NbZnGa(001) slab (P4/nmm), slab thickness = 13.6 Å
functional: DFT (PBEsol)
work function Φ: 4.3 eV

HfCrRuAl(110) slab (F-43m), slab thickness = 19.8 Å
functional: AM05
work function Φ: 4.1 eV

Ti6TaIn5(010) slab (Cmmm), slab thickness = 19.7 Å
functional: r²SCAN+D3(BJ)
work function Φ: 4.4 eV

La2Fe2Al2C(010) slab (C2/m), slab thickness = 4.2 Å
functional: HSE06 hybrid DFT
work function Φ: 3.3 eV

ScAlGe(010) slab (Cmcm), slab thickness = 9.8 Å
functional: MVS
work function Φ: 2.8 eV

Ca2Pd6As3(10-10) slab (P-62m), slab thickness = 18.9 Å
functional: HSE06 hybrid DFT
work function Φ: 3.8 eV

Mg5Rh6Sn(010) slab (Cmmm), slab thickness = 6.6 Å
functional: HISS
work function Φ: 4.3 eV

Mg3Ga2Al (Ibam), (010) surface, 14.2 Å film
functional: TASK
remark: doubtful
work function Φ: 3.0 eV

Co2ZnAl3(110) slab (P4/mmm), slab thickness = 4.0 Å
functional: r2SCAN meta-GGA
work function Φ: 4.7 eV

Pd8AuIn2(001) slab (Immm), slab thickness = 18.0 Å
functional: r²SCAN+SOC
work function Φ: 4.7 eV

Zr2Sn(100) slab (Pnma), slab thickness = 5.9 Å
functional: r²SCAN+SOC
work function Φ: 3.8 eV

Ni2CuAl(100) slab (I4/mmm), slab thickness = 9.3 Å
functional: r2SCAN meta-GGA
work function Φ: 4.7 eV